Within PBEsol, BaIrPtS2O4 (space group C2) (remark: doubtful: the cell and its end members may not have kept one structure) is found to have an excess enthalpy over a mechanical mixture of P312 BaIrPtO6 and P312 BaIrPtS6 of 41.73 meV per atom.